Compound  System  Functional  Remark  Initial-state chemical shift of the Ga 1s binding energy from its mean in the defect-free film [eV]  Defect-induced initial-state shift in the Ga 1s binding energy of the same atom [eV]
amorphous InGaZnO4 (cooled at 270 K/ps)  Ga atom (bonded to 4 O; 3.81 Å from the defect) at an O vacancy holding one H (charge +1; as H on metal; the missing O was bonded to 2 In and 2 Zn; nearest metals Zn at 1.7 Å, Zn at 2.0 Å, In at 2.1 Å, In at 3.0 Å and In at 3.5 Å)  r²SCAN  not checked against measurements; a learned potential made the glass; without the cell's charged background, about 0.2 eV higher per unit of positive charge; with the core hole its sign may differ  0.03  -0.24